formula & space group & theory & calculated smallest valence-to-conduction band gap at the same k-point [eV] \\
\hline
rhombohedral InZn$_3$ScO$_6$ & R3m & HSE & 2.601 \\